First-principles data

PBEsol on HSE06 geometries predicts that the complex formed by a barium atom occupying a hafnium lattice site and a vacancy on the oxygen sublattice in baddeleyite-type HfO2 (charge +1, spin 1/2, on the O site with 3 Hf at a mean 2.08 Å, about C1 symmetry, nucleus: Ba with 8 O at 2.40 to 3.35 Å, part of the defect, 2.42 Å from the atom with the most spin) (remark: this charge is never the stable one) has a CQ(¹³⁷Ba) of -140 MHz and a spin-up minus spin-down electron count in the atom's Voronoi cell of 0.035 electrons.